First-principles data

With r²SCAN, we obtain for BaPdPtGa2 (I-4m2) a wavelength of the reflectance dip of 440 nm and a R_min at the reflectivity dip of 32 %.